Simulation summary

r²SCAN run on HgTlBiSnBr4 (Cm, #8) (remark: without LO-TO splitting) finished: highest phonon wavenumber at q = 0 (without LO–TO splitting) = 153 cm-1
r2SCAN+SOC run on MgTlF3 (Pm-3m, #221) finished: mean atomic volume = 14 Å³ per atom
r²SCAN run on SnSe2O6 (P2_1/c, #14), +1.2% isotropic strain within the (100) plane finished: calculated Eg = 4.0 eV
r²SCAN run on Mg2CaBN3 (P63/mmc), -1% biaxial strain in the (0001) plane (remark: doubtful: the gap is so narrow that the bands may be crossed or inverted) finished: calculated direct gap Eg,dir = 1.241 eV
r2SCAN+rVV10 run on Ta3Pd (Pm-3n) finished: mean atomic volume = 17 Å³ per atom
r²SCAN run on Sr2Ni2Si5Ge (Amm2, #38) finished: calculated Eg = 0.0 eV
HSE12 run on Hf4Au4InGa3 (P-43m, #215) finished: me* = 0.33 m₀
PBEsol run on TiSi2C3 (P3m1), +0.5% biaxial strain in the (10-10) plane finished: minimum optical phonon frequency ω_min at the Γ point (imaginary modes negative) = 128.1 cm-1, isotropic average of the lattice thermal conductivity tensor at 300 K = 121.3 W/mK, κph(300 K) perpendicular to the c axis = 153.8 W/mK, c-axis lattice thermal conductivity at 300 K = 56.48 W/mK, mean κ_lat of the monoisotopic crystal at T = 300 K = 137.0 W/mK
DD-RSH-CAM run on Al3P2As (I-4m2, #119), +3% (001) biaxial strain, out-of-plane dimension fixed finished: calculated direct gap Eg,dir = 2.694 eV
PBE0 run on Mg3Hf2ZrIr3Al3 (Imm2, #44) finished: Voigt–Reuss–Hill shear modulus = 74.60 GPa, Young's modulus (Voigt–Reuss–Hill average) = 193.4 GPa, Γ-point frequency of the computational cell's topmost phonon branch = 374.5 cm-1, energy relative to the composition-weighted average of MgZrIrAl and MgHfIrAl in their F-43m forms = -0.146 meV atom⁻¹, polycrystalline Poisson's ratio ν (Hill average) = 0.296, polycrystalline longitudinal sound velocity = 5.074 km/s
PET-OMAD-S (machine-learned potential) run on Ti4PtZn (Cmmm, #65) (remark: without LO-TO splitting) finished: highest phonon wavenumber at q = 0 (without LO–TO splitting) = 316 cm-1
r2SCAN+D3(BJ) run on Al2IBr (C2/m, #12) finished: ΔEf = -0.6 eV atom⁻¹
r²SCAN run on RbKSn2Sb2 (P4mm, #99) finished: ΔEf = -0.3 eV atom⁻¹
r²SCAN run on Ba3Sr (P-6m2) finished: electronic density of states near the Fermi level (within about 0.2 eV) = 1.512 states/eV per atom, direction-averaged ωp = 1.750 eV, ωp (basal plane) = 1.680 eV, ωp ∥ c = 1.884 eV, ⟨ρλ⟩ (orientational average) = 38.68 10⁻¹⁶ Ω m², ρ0λ within the basal plane = 42.32 10⁻¹⁶ Ω m²
HSE06 run on MgZn2S2Te (Imm2, #44), -2.4% axial strain in the [100] direction finished: calculated Eg = 1.9 eV
PBEsol run on In6GaAs3Sb4 (Cm, #8), pressure: 4 GPa finished: mean atomic volume = 29 Å³ per atom